Calculated properties

At the r2SCAN level, monoclinic Sr3Ir2Ge4 (C2/m) shows an ε″ (interband, 3 eV) of 9.9 and an ε″ (interband, 5 eV) of 5.5. At the r2SCAN+rVV10 level, monoclinic Ba2YIn2Bi4 (C2/m) shows an ε″ (interband, 0.5 eV) of 21, an ε″ (interband, 0.75 eV) of 12, an ε″ (interband, 1 eV) of 13, an ε″ (interband, 1.25 eV) of 15, an ε″ (interband, 1.5 eV) of 12 and an ε″ (interband, 2 eV) of 14. At the r2SCAN+rVV10 level, triclinic C16H8Br6IS12 (P-1) shows a C-2p N(EF) per eV per C atom of 0.10, a H-1s N(EF) per eV per H atom of 0.001, a S-3p N(EF) per eV per S atom of 0.25, an I-5p N(EF) per eV per I atom of 0.004 and a Br-4p N(EF) per eV per Br atom of 0.020. According to HSE06, triclinic NaMo3O4(PO4)3 (P-1) has a calculated minimum vertical gap between the valence and conduction bands of 2.18 eV.